A (121)-oriented surface of Al₅Sb₃Te₃ (space group Pmm2) was studied in r2SCAN+rVV10, where its γ_surf equals 0.7 J m-2.
LiSc3Te4 (space group I4/mmm) was studied in r2SCAN+rVV10, where its bulk modulus B_0 equals 60 GPa.
Within DFT (r2SCAN), the (100) surface of Zr5N2 (space group C2/c) (remark: on the first side of (100), nearest to Zr) is found to have an activation barrier E_a for H₂O(ads) dissociation calculated with the r2SCAN functional of 0.07 eV and a transition-state (TS) energy for H₂O splitting at the r2SCAN level of -1.137 eV.
The (221) surface of Mn3Pt5 (space group Cmmm) was studied in DFT (r2SCAN) (remark: on (221), S next to Mn, H to Pt), where its E_ads(dissociated H₂S, adjacent fragments, r2SCAN) equals -1.61 eV.
Ac₄GeTe₃ (space group Cmmm) was studied in DFT (LDA), where its average volume per atom equals 35 Å³ per atom.
NSc₂ (space group R-3m) was studied in DFT (PBEsol), where its average volume per atom equals 16 Å³ per atom.
Within DFT (r2SCAN), a (21-31)-oriented surface of Mn₃TeO₆ (manganese orthotellurate) (space group R-3) is found to have a γ_surf of 0.6 J m-2.
The (100) surface of W2Al3Ge (space group C2) was studied in DFT (r2SCAN), where its work function Φ equals 4.6 eV.
A (211)-oriented surface of Ni₂B (dinickel boride) (space group I4/mcm) (non-spin-polarized) was studied in RPBE, where its γ_surf equals 1.9 J m-2.
Pd₄Sc₃ (space group R-3) was studied in DFT (r2SCAN), where its mass per unit volume equals 7.63 g/cc, its energy relative to the most stable decomposition products equals -5 meV per atom, its cohesive energy of the solid equals 4.99 eV/atom and its Fermi-level density of states equals 0.48 per eV per atom.
A (10-2)-oriented surface of Fe₅Ni₂Sb₁₆Zn (space group P2/m) was studied in DFT (r2SCAN), where its γ_surf equals 0.9 J m-2.
C₄GaTi₆ (space group Pmmn) was studied in DFT (r2SCAN), where its mass per unit volume equals 4.97 g/cc, its energy relative to the most stable decomposition products equals 16 meV per atom, its cohesive energy of the solid equals 6.48 eV/atom and its Fermi-level density of states equals 0.36 per eV per atom.